DFT results

Compound  Symmetry  System  Method  Result
orthorhombic tungsten diphosphide  -  -  SG4  average DOS within approximately ±0.4 eV of the Fermi level 0.182 states/eV per atom
Ta3C2  R-3c, #167  -  PET-OMAD-S (machine-learned potential)  volume per atom 12.6 Å³ per atom
CrTaC2  P4/mmm  (110) surface, 8.6 Å film  r²SCAN  average DOS within approximately ±0.2 eV of the Fermi level 0.449 states/eV per atom; spin polarisation of the electronic states near the Fermi level 54.05 %; maximum local spin moment 2.473 Bohr magnetons
Mo3WSe2Te6  Cm, #8  neutral point defect Se_Te (site 1 of 6), 24-atom supercell  HISS+SOC  calculated largest energy gap near the Fermi level 0.492 eV; calculated energy gap between occupied and unoccupied states 0.492 eV